Calculated properties

amorphous ternary oxide containing gallium and zinc in a mole ratio of 2 to 1, Ga atom (with a share of the trapped electrons; neighbours O at 1.85, 1.85 and 2.19 Å; nearest metal Zn at 2.39 Å; 2.82 Å from the defect) at interstitial H (charge -1; as a hydroxyl; nearest metals Ga at 2.5 Å, Zn at 2.5 Å, Ga at 2.5 Å, Ga at 2.7 Å and Ga at 2.8 Å) | HSE06 ΔSCF on r2SCAN geometries (remark: not checked against measurements; a learned potential made the glass; metals trap two of the electrons; without the cell's charged background, about 0.2 eV higher per unit of positive charge) | gallium 2p core-level binding energy minus its mean value in the film without defects: -0.40 eV
amorphous In-Ga-Zn oxide (In:Ga:Zn = 1:4:1), Ga atom (with a share of the trapped electrons; neighbours O at 1.96, 2.04, 2.07 and 2.17 Å; nearest metal Ga at 2.87 Å; 1.81 Å from the defect) at an O vacancy holding one H (charge -1; as H on metal; the missing O was bonded to 1 In and 2 Ga; nearest metals In at 1.8 Å, Ga at 1.8 Å, Ga at 2.4 Å, Ga at 3.2 Å and Ga at 3.3 Å) | HSE06 ΔSCF on r2SCAN geometries (remark: not checked against measurements; a learned potential made the glass; metals trap two of the electrons, and in HSE06 such forms are almost never as stable as charge +1; without the cell's charged background, about 0.2 eV higher per unit of positive charge) | gallium 2p core-level binding energy minus its mean value in the film without defects: -0.46 eV
monoclinic Ga2O3, substitutional palladium impurity at the gallium site (Pd_Ga), charge +1, on the Ga site with 6 O at 1.94 to 2.07 Å, atom: Ga with 6 O at 1.91 to 2.12 Å, 3.1 Å from the defect | PBEsol ΔSCF on r2SCAN geometries (remark: such values missed their lab check, which had only other elements) | gallium 2p core-electron binding energy minus its value at the same site in the defect-free lattice: 0.38 eV | ΔE_B(Ga 2p) relative to the perfect-crystal Ga site average: 0.31 eV
amorphous ternary oxide containing gallium and zinc in a mole ratio of 1 to 2, Ga atom (neighbours O at 1.82, 1.83 and 1.85 Å; H at 1.71 Å; nearest metal Zn at 3.07 Å; 1.71 Å from the defect) at an O vacancy holding one H (charge +1; as H on metal; the missing O was bonded to 3 Ga; nearest metals Ga at 1.8 Å, Ga at 1.9 Å, Ga at 2.5 Å, Zn at 3.4 Å and Zn at 3.6 Å) | HSE06 ΔSCF on r2SCAN geometries (remark: not checked against measurements; a learned potential made the glass; includes a lasting rearrangement of the glass; without the cell's charged background, about 0.2 eV higher per unit of positive charge) | gallium 2p core-level binding energy minus its mean value in the film without defects: 0.68 eV